Q: What does HSE06 ΔSCF on r²SCAN+rVV10 geometries give for a Si atom (in Cl3Si; bonded to 3 Cl, and to O of the surface) of the adsorbed product of the step O-H* + Si(nPr)Cl3 → O-SiCl3* + C3H8 on a-SiO2 (4.1 OH/nm²) (adsorbate coverage of 0.69 per nm²) (remark: not checked against measurements; one small patch, and a learned potential made the glass; the surface is metastable, as it has a lower form; the product may have lower forms)?
A: The core-level Si 2p3/2 binding-energy shift (relative to Si bonded to C and 3 Cl in gaseous Si(nPr)Cl3) is 0.69 eV.

Q: What does HSE06 ΔSCF on r²SCAN+rVV10 geometries give for a Si atom (in C2H7OSi; bonded to O and 2 C, and to O of the surface) of the adsorbed product of the step O-SiMe2(NMe2)* + H2O → O-SiMe2(OH)* + HNMe2 (earlier: SiMe2(NMe2)2 binds at O-H and loses NMe2 as HNMe2) on (-111)-oriented monoclinic HfO2 after surface hydroxylation (2.3 × 10¹⁴ terminal and 2.3 × 10¹⁴ bridging OH groups/cm²) (adsorbate coverage of 0.76 per nm²) (remark: not checked against measurements; the product may have lower forms)?
A: The Si 2p3/2 core-level shift (CLS) referenced to Si with 2 N and 2 C bonded neighbours in an isolated SiMe2(NMe2)2 molecule is 0.68 eV.

Q: What does HSE06 ΔSCF on r²SCAN+rVV10 geometries give for a Si atom (bonded to 2 H and 2 Cl, and to O of the surface) of intact adsorbed SiH2Cl2 on amorphous InGaZnO4 with 6.9 OH per nm² (coverage 0.86 per nm²) (remark: not checked against measurements; one small patch, and a learned potential made the glass; the surface is metastable, as it has a lower form; at best metastable, as a reacted form is lower)?
A: The EB(Si 2p3/2) − EB(Si 2p3/2, Si bonded to 2 H and 2 Cl in SiH2Cl2 gas) is -1.66 eV.

Task: estimate the PBEsol ΔSCF on r²SCAN+rVV10 geometries result for a Si atom (bonded to 2 H and 2 N, and to Si of the surface) of intact adsorbed SiH2(NMe2)2 on bare Si(100), with buckled dimers (p(2×2)) (coverage 0.85 per nm²) (remark: not checked against measurements; partly dissociated, with a bond stretched by over 18%).
Answer: core-level Si 2p3/2 binding-energy shift (relative to Si bonded to 2 H and 2 N in gaseous SiH2(NMe2)2) -0.78 eV

Q: What does PBEsol ΔSCF on r²SCAN+rVV10 geometries give for a Si atom (in C5H16NSi2; bonded to N and 3 C) of reacted SiMe3(NHSiMe3) (split into C5H16NSi2 (on Ru) and CH3 (on Ru)) on bare Ru(0001) (coverage 0.99 per nm²) (remark: not checked against measurements; other products may be lower)?
A: The core-level Si 2p3/2 binding-energy shift (relative to Si bonded to N and 3 C in gaseous SiMe3(NHSiMe3), after adding the adsorbate-free surface's work function) is 0.03 eV.